First-principles data

PET-OMAD-S (machine-learned potential) run on Ge2STe (Cc), Li_i^{×}, 32-atom supercell, elemental reference states finished: defect formation energy = -0.67 eV
EAM (force field) run on CoNiCu2 (P-6m2), (11-20) surface, d_slab = 7.4 Å finished: surface energy = 1.90 J/m²